Computed values

- zinc-blende SiGe (F-43m), -1.2% biaxial strain in the (110) plane: LDA lowest optical phonon at the zone centre (negative if imaginary) 420.9 cm⁻¹